- reaction Ti(CH3CH(CH2)CH3)(N(CH3)2)2Cl* → Ti(CH3C(CH2)CH3)(N(CH3)2)2Cl* + H* on Al-terminated Al3Ti(110): optB88-vdW//rev-vdW-DF2 (remark: this method puts whole depositions too far uphill) reaction energy with each species adsorbed separately 0.33 eV
- the reaction C2H6* → 2 CH3* on Co/Si-terminated CoSi(100): optB88-vdW//rev-vdW-DF2 (remark: not checked against measurements) reaction energy with each species adsorbed separately 0.04 eV
- H loss from cyclo[C(CHCH2)CH(O)CHCHCHCH]* to the surface, giving cyclo[C(CHCH)CH(O)CHCHCHCH]* + H*, on Ru(10-15): rev-vdW-DF2 (remark: not checked against measurements) reaction energy with each species adsorbed separately -0.12 eV
- elementary step star-C4(ads) → CCC(ads) + C(ads) on the Si termination of Mo3Si(110), star-C4: three bare carbon atoms around a fourth: RPBE//rev-vdW-DF2 (remark: not checked against measurements; the surface itself rearranges) reaction energy with each species adsorbed separately -0.41 eV
- decomposition AlI2* → AlI* + I* over Al-terminated γ-TiAl(110): optB88-vdW//rev-vdW-DF2 (remark: this method puts whole depositions too far uphill) reaction energy with each species adsorbed separately 0.16 eV
- reaction Ti(N(CH3)2)2Cp(NH)* → Ti(N(CH3)2)2(Cp)* + NH* on N/Ti-terminated TiN(100): r2SCAN+rVV10//rev-vdW-DF2 (remark: this method puts whole depositions too far uphill) reaction energy with each species adsorbed separately 0.84 eV
- amorphous Ta2O5 with 4.7×10¹⁴ OH/cm², reaction EtOH → OEt* + H* (by O-H scission; EtOH = ethanol), surface cell area 1.27 nm²: ωB97M-V//r2SCAN+rVV10 (remark: not checked against measurements; one patch of a glass that a learned potential made; the slab has a lower form) reaction energy from the separated reactants to the adsorbed products -1.05 eV
- otherwise clean silicon (001)-(2×1) surface, reaction Cl* + H* → HCl(g) (recombinative desorption) at the two atoms of one dimer (Ge-Cl and Ge-H), 2.36 nm² supercell: RPBE//r2SCAN+rVV10 (remark: not checked against measurements) ΔE_rxn (separated products) 1.32 eV, reaction energy to the adsorbed products, before desorption 1.32 eV, product desorption energy 0.00 eV
- carbon-depositing step CCCCC* → CCCC* + C* on the (110) face of molybdenum: rev-vdW-DF2 (remark: not checked against measurements) reaction energy with each species adsorbed separately -0.69 eV
- MoBr* → Mo* + Br* on Si-terminated tetragonal MoSi2(112): r2SCAN+rVV10//rev-vdW-DF2 (remark: this method puts whole depositions too far uphill) reaction energy with each species adsorbed separately 0.70 eV
- amorphous SiO2 with 4.1×10¹⁴ OH/cm², reaction O-H* + HfCp(NMe2)3 → O-Hf(C5H5)(NMe2)2* + HNMe2 (HfCp(NMe2)3 = (cyclopentadienyl)tris(dimethylamido)hafnium) at a full inhibitor layer of acetic acid (bound by AcOH + OH* → C2H3O2* + H2O; 3.4 per nm²), less one molecule per cell,, surface cell area 1.45 nm²: optB88-vdW//r2SCAN+rVV10 (remark: not checked against measurements; one patch of a glass that a learned potential made; the slab has a lower form) reaction energy from the separated reactants to the adsorbed products -1.88 eV, ΔEr for non-interacting reactants going to non-interacting products -1.39 eV
- H loss from cyclo[CH2CH2CH2CH2CHCH]* to the surface, giving cyclo[CH2CH2CH2CHCHCH]* + H*, on Cu(111): r2SCAN+rVV10//rev-vdW-DF2 (remark: not checked against measurements) reaction energy with each species adsorbed separately 0.32 eV
- the reaction MoBr2* + H* → MoBr* + HBr* on Mo/N-terminated β-Mo2N(001): RPBE//rev-vdW-DF2 (remark: this method puts whole depositions too far uphill) reaction energy with each species adsorbed separately 1.98 eV
- AlH(hfac)* → AlH* + hfac* on the Rh(111) surface, hfac: hexafluoroacetylacetonate: optB88-vdW//rev-vdW-DF2 (remark: this method puts whole depositions too far uphill) reaction energy with each species adsorbed separately 1.39 eV
- surface reaction CHCHCHCHC_ads → CHCHCHC_ads + CH_ads at the Al/Ir-terminated (110) surface of IrAl: r2SCAN+rVV10//rev-vdW-DF2 (remark: not checked against measurements) reaction energy with each species adsorbed separately 0.28 eV
- Ta(CH3)Cl4(ads) → TaCl4(ads) + CH3(ads) on Al3Ta(110) with Al termination: RPBE//rev-vdW-DF2 (remark: this method puts whole depositions too far uphill; the program warned about an electronic state) reaction energy with each species adsorbed separately -0.87 eV
- hydroxylated (-111) surface of monoclinic HfO2, bearing 2.3 terminal and 2.3 bridging OH groups per square nanometre, reaction O-H* + SiMe3(OEt) → O-SiMe3* + EtOH (first ligand exchange), 1.31 nm² supercell: ωB97M-V//r2SCAN+rVV10 (remark: not checked against measurements; other bonds change too) energy change on going from the separated reactants to the separated products -0.36 eV, reaction energy to the adsorbed product state, referenced to the separated reactants, before desorption -1.34 eV, product desorption energy 0.98 eV
- dimerized Si(100)-(2×1) surface saturated with one H atom per dimer atom, reaction Si-H* + GeCl4 → Si-Cl* + GeHCl3, surface cell area 1.18 nm²: rev-vdW-DF2//r2SCAN+rVV10 (remark: not checked against measurements) reaction energy from the separated reactants to the adsorbed products -0.67 eV, ΔEr for non-interacting reactants going to non-interacting products -0.42 eV, by-product desorption energy 0.25 eV
- β-Si3N4(0001) with mixed OH/NH termination (6.0 and 6.0 groups per nm², respectively), reaction O-[C3H9Si]* + MoCl5 → O-MoCl4* + [C3H9Si]Cl at a full inhibitor layer of (dimethylamino)trimethylsilane (bound by SiMe3(NMe2) + H* → SiC3H9* + C2H7N; 2.0 per nm²), surface cell area 1.50 nm²: r2SCAN+rVV10 (remark: not checked against measurements; the slab has a lower form) reaction energy from the separated reactants to the adsorbed products -0.07 eV
- reaction TaCp(CO)* → Ta(CO)* + (Cp)* on N-terminated ε-TaN(10-11): rev-vdW-DF2 (remark: this method puts whole depositions too far uphill) reaction energy with each species adsorbed separately 1.29 eV
- carbon-depositing step COH* → OH* + C* on the (211) face of iridium: optB88-vdW//rev-vdW-DF2 (remark: not checked against measurements) reaction energy with each species adsorbed separately -0.08 eV
- loss of one H atom from adsorbed BHCl2 to the Ni(111) surface, leaving BCl2* and H*: RPBE//rev-vdW-DF2 (remark: not checked against measurements) reaction energy with each species adsorbed separately -0.13 eV
- reaction EtCpH* → (EtCp)* + H* on Co/Si-terminated CoSi2(110), EtCpH: 1-ethylcyclopentadiene: optB88-vdW//rev-vdW-DF2 (remark: not checked against measurements) reaction energy with each species adsorbed separately 0.37 eV
- elementary step CHC* → CH* + C* on NiSi(111) with mixed Ni/Si termination: RPBE//rev-vdW-DF2 (remark: not checked against measurements; the surface itself rearranges) reaction energy with each species adsorbed separately -0.08 eV
- the reaction SiCl3CH3* → CH3* + SiCl3* on Si-terminated NbSi2(10-12): rev-vdW-DF2 (remark: not checked against measurements) reaction energy with each species adsorbed separately -0.59 eV
- reaction of adsorbed Al(N(CH3)2)2 with adsorbed ScBr3 to give adsorbed Al(N(CH3)2)2Br and ScBr2 on the Al/Sc-terminated (111) surface of Al3Sc: RPBE//rev-vdW-DF2 (remark: this method puts whole depositions too far uphill) reaction energy with each species adsorbed separately 0.95 eV
- H-covered Ge(001)-2×1, strained by −3.0% in its plane, reaction H* + H* → H2(g) (recombinative desorption) with one atom from each of two neighbouring top atoms that aren't dimerised (GeH-H and GeH-H), 2.41 nm² cell: rev-vdW-DF2//r2SCAN+rVV10 (remark: not checked against measurements) ΔE_rxn (separated products) -0.14 eV, reaction energy to the adsorbed products, before desorption -0.16 eV, product desorption energy 0.02 eV
- reaction W(N(CH3)2)* → W(CH3NCH2)* + H* on Si-terminated tetragonal WSi2(112): r2SCAN+rVV10//rev-vdW-DF2 (remark: this method puts whole depositions too far uphill) reaction energy with each species adsorbed separately -0.19 eV
- amorphous HfF4, ligand transfer F* + AlCl(CH3)2 → Cl* + AlF(CH3)2, which hands Cl to a top Hf atom (originally bonded to 6 F), 1.39 nm² supercell: HSE06-D3(BJ)//r2SCAN+rVV10 (remark: not checked against measurements; one site of one small amorphous model) energy change of reaction, separated reactants to products after desorption -0.04 eV, reaction energy to the adsorbed products, referenced to the separated reactants, excluding desorption -1.48 eV, E_des of the gaseous product 1.44 eV
- TiO2 (anatase, clean (101) surface), reaction HfCl3* → HfCl2* + Cl* (further dissociation; following HfCl4 → HfCl3* + Cl*; the grafted Hf is bonded to three O of the surface), 1.16 nm² supercell: rev-vdW-DF2//r2SCAN+rVV10 (remark: not checked against measurements) energy of reaction 0.09 eV, reaction energy for forming the product at the most favorable site found -0.13 eV
- clean GaN(000-1)-2×2 with Ga adatoms, reaction H2O(g) → OH* + H* (dissociative adsorption; OH goes to the Ga adatom and H to the N rest atom) at an adatom and the nearest rest atom (bare Ga and bare N), 1.05 nm² cell: r2SCAN+rVV10 (remark: not checked against measurements) energy of reaction, from isolated reactants to product -3.12 eV
- SiH3Cl(ads) → SiH3(ads) + Cl(ads) on Si-terminated TaSi2(10-12): rev-vdW-DF2 (remark: not checked against measurements) reaction energy with each species adsorbed separately -0.52 eV